Simulation summary

According to HSE06, Ru₃Nb₂Ti (P3̄m1) has a theoretical E_g of 0.00 eV.
According to TPSS, As_{Ge} (site 2 of 3) in Pt₃ZrCa₂Ge₄ (P4̄m2) (25% As-doped) has a DOS near E_F (about ±0.4 eV) of 0.430 states/eV per atom.
At the LC-ωPBE level, Bi_{Te} (next to 2 Cd and 2 Zn) in Zn₃CdSTe₃ (Pmm2) (substituted fraction x = 1/12) shows a theoretical max. energy gap near E_F of 4.749 eV, a theoretical HOMO-LUMO gap of 4.749 eV, a total magnetization of the cell of 1 Bohr magnetons and a maximum spin magnetic moment on a single atom of 0.286 Bohr magnetons.
At the SevenNet-l3i5 (machine-learned potential) level, Va_{Sb}⁰ in Al₄InP₄Sb (R3m) (40-atom cell, μ_i = μ_i(pure element)) shows a formation energy E_f of 1.77 eV.
At the HSE06 level, Pd_{Ag} (site 2 of 2) in CuAg₂PTe₄ (I4̄) (substituted fraction x = 1/8) (remark: doubtful: it includes the strain energy of another functional's geometry) shows a substitution energy E_sub of 0.15 eV.
According to PBEsol+D3, the (112̄0) surface plane of RbCaCl₃ (rubidium calcium chloride) (R3c) (11.3 Å thick film) has a theoretical E_g of 4.94 eV.
According to r²SCAN, Co_{Al} in NiAs-type aluminum arsenide (P6₃/mmc) (substituted fraction x = 1/18) has a DOS near E_F (about ±0.4 eV) of 0.194 states/eV per atom.
According to HSE06, Cᵢ⁰ in Pt₃RhCa₂ (R3̄m) (supercell of 24 atoms) has a DOS near E_F (about ±0.4 eV) of 0.432 states/eV per atom.
At the rev-vdW-DF2 level, BiAs₅Sb₂Se₄Te₈ (Pm) (remark: doubtful: the cells may differ in a second way, such as a distortion that only some of them made, so their differences needn't come from the stated change) shows an excess enthalpy over a mechanical mixture of R3m Bi₃SbSe₂Te₄ and R3m As₃SbSe₂Te₄ of 14.43 meV per atom.
According to LDA, Rh_{Zn} (site 2 of 3) in 6H-zinc sulfide (P6₃mc) (substituted fraction x = 1/18) has a total magnetization of the cell of 2.997 Bohr magnetons and a maximum spin magnetic moment on a single atom of 1.433 Bohr magnetons.
According to r²SCAN, Hf_{Ti} in Co₆NbTi (Fm3̄m) (substituted fraction x = 1/4) has a cell parameter a of 7.175 angstrom, a ⟨d⟩ from the doped site to its 12 NNs of 2.587 angstrom and a volume change per atom of 1.252 %.
At the HISS level, a RhMg₂Sr(112̄0) slab (R3m) (6.9 Å thick film) shows a theoretical E_g of 0.00 eV.
At the r2SCAN+rVV10 level, Cd_{Sc} in ScY₂MgC (P4/mmm) (substituted fraction x = 1/6) shows a DOS near E_F (about ±0.4 eV) of 0.772 states/eV per atom.
At the vdW-DF-cx level, Pd₂SrGeP (I4mm) shows a DOS near E_F (about ±0.4 eV) of 0.492 states/eV per atom.
At the N12 level, Hᵢ⁰ in PdNb₈ (I4/mmm) (supercell of 27 atoms) shows a DOS near E_F (about ±0.4 eV) of 0.914 states/eV per atom.
At the MACE-MPA-0 (machine-learned potential) level, Ca3CuN2O (P4/mmm) shows an atomic volume of 15.2 Å3/atom.
According to LDA, a neutral P-on-Hg antisite in Cs4HgP2 (R-3m) (28-atom cell) has a total magnetization of the cell of 0.994 Bohr magnetons and a maximum spin magnetic moment on a single atom of 0.326 Bohr magnetons.
At the PBEsol level, PbSnO₃ (lead metastannate) (C2/m) shows a photon energy at which the absorption coefficient reaches 10 μm⁻¹ of 2.758 eV, an optical reflectance for 589 nm light of 21.66 %, a RI at 589 nm of 2.740, a 589 nm extinction coefficient of 0.045, a RI at 193 nm of 2.208 and a 193 nm extinction coefficient of 1.454.
According to LDA, Va_{S}⁰ (site 6 of 7) in Sn₃ZrS₇Se (P1) (supercell of 24 atoms) (remark: doubtful) has a total magnetization of the cell of 0.152 Bohr magnetons and a maximum spin magnetic moment on a single atom of 0.025 Bohr magnetons.
According to r2SCAN+rVV10, Pb_{In} (site 2 of 2) in In₂ScN₃ (Cc) (substituted fraction x = 1/12) has a substitution energy E_sub of 2.24 eV.
At the HSE06 level, Ir_{Pt} in Zn₄Pt₂Ba (P4₂/mnm) (substituted fraction x = 1/8) shows a substitution energy E_sub of 1.27 eV.
At the r²SCAN level, a neutral Ca vacancy in Ca2Zn7Ga (P-4m2) (30-atom cell) shows a mean radial displacement of the defect's first coordination shell (positive outward) of -0.010 angstrom and a largest host-atom relaxation distance of 0.131 angstrom.
At the HSE06 level, RhNi₃Ta₂ (Amm2) shows a formation enthalpy of -0.41 eV atom⁻¹.
According to MACE-MPA-0 (machine-learned potential), Ga substituting for Zn (3-fold site) in Sr2PdZn5 (P21/m) (1 in 20) has a substitution energy E_sub of -0.32 eV.
At the r2SCAN+SOC level, AlAg (R3̄m) shows a DOS near E_F (about ±0.4 eV) of 0.256 states/eV per atom.
According to HISS, Cu8In (I4/mmm) has a DOS near E_F (about ±0.4 eV) of 0.227 states/eV per atom.
At the PET-MAD-S 1.6 (machine-learned potential) level, the (010) surface of K2N2Cl (C2/m) (12.6 Å film) shows a surface energy σ of 0.31 J m-2.
According to PBEsol, a (111)-cut slab of Pb₃Th (approx. thickness 11 Å, Bi instead of the outermost Pb) has an avg. NN distance r_NN of 3.301 angstrom, a thickness between the outermost atoms of 8.625 angstrom and a distance from a substituted site to the nearest host atom in the film of 3.440 angstrom.
At the PBEsol level, a neutral Fe vacancy (14-fold site) in Ti3Fe4Ga (P4/mmm) (32-atom cell) (remark: doubtful: a label or description may not fit the structure that was computed) shows a DOS near E_F (about ±0.4 eV) of 0.826 states/eV per atom.
According to r²SCAN, W substituting for Pt (4-fold site) in Pt2Si (P31m) (1 in 18) (remark: doubtful: it includes the strain energy of another functional's geometry) has a substitution energy E_sub of 2.64 eV.
At the MS0 level, ScLiK₂Cl₆ (I4/m) (remark: doubtful) shows a reciprocal of the direction-averaged inverse hole effective mass of 2.008 m_0.
According to r²SCAN, a SnTa₂O₆(010) slab (C2/m) (7.7 Å thick film) has a conduction band minimum below the vacuum level of 2.87 eV.